Calculations on WOCl$_4$ [I4] ((001) in-plane biaxial strain of +1%) with HSE06 yield a calculated band gap E$_g$ of 2.57 eV.

With TASK, we obtain for RbScTe$_2$ [R-3m] (-0.5% [1-100] uniaxial strain) a calculated band gap E$_g$ of 1.71 eV.